Simulation summary

| Formula | Space group | Case | Method | Volume [Å³ per atom] |
|---|---|---|---|---|
| Sc2Ge2Se2S3 | P3m1 | -1% (0001) biaxial strain | DFT-LDA | 20.2 |
| 2H-SnS2 | P-3m1 | at 4.5 GPa | PET-MAD-S 1.6+D3(BJ) (machine-learned potential) | 20.8 |
| Au-In compound Au2In | P6_3/mmc | - | DFT (PBE) | 19.7 |
| NiSb (nickel antimonide) | P6_3/mmc | initially wurtzite | MACE-MPA-0 (machine-learned potential) | 21.5 |